Within vdW-DF2, monoclinic RuTiO$_4$ [No. 12] is found to have a net magnetization of 0.32 μ_B/atom.
Within DFT (r2SCAN), orthorhombic BiNi$_2$SbO$_8$ [No. 44] is found to have a heat of formation of -1.11 eV/atom.
Within WC, hexagonal Ga$_3$O [No. 182] (remark: doubtful: it includes the strain energy of another functional's geometry) is found to have a heat of formation of -0.39 eV/atom.
orthorhombic lead metasilicate (PbSiO$_3$) [No. 59] (using the PbCO$_3$ cell parameters) was studied in hybrid DFT (HSE06), where its theoretical direct band gap equals 4.782 eV, its hole conductivity effective mass (directional harmonic mean) equals 0.997 m0 and its median photon energy hν for optical transitions equals 8.694 eV.
triclinic Sn$_3$Ag$_2$GeAs$_6$ [No. 1] was studied in DFT-LDA (remark: doubtful: it includes the strain energy of another functional's geometry), where its heat of formation equals 0.07 eV/atom.
Within hybrid DFT (HSE06), rhombohedral NiNb$_7$ [No. 166] (-0.5% [11$\bar{2}$0] uniaxial strain) is found to have an average volume per atom of 16.9 Å³ per atom.
monoclinic VZr$_2$HfN$_4$ [No. 8] (+1.5% [100] uniaxial strain) was studied in hybrid DFT (HSE06), where its theoretical bandgap equals 0.00 eV.
trigonal Mo$_3$TiSe$_2$Te$_6$ [No. 156] was studied in vdW-DF2, where its heat of formation equals -0.34 eV/atom.